First-principles data

transition state for the gas-phase protolysis reaction WOFI3 + HI → WOI4 + HF, singlet path
functional: ωB97X-D3(BJ)
length of the developing hydrogen–fluorine bond: 1.42 Å
Mayer bond order of the forming H-F bond: 0.18